Computed values

ScZn3InO6 (space group R3m) by PBEsol+U => conduction-band effective mass 0.25 m_e
BiNa2H (space group I4mm) by mTASK => conduction-band effective mass 0.49 m_e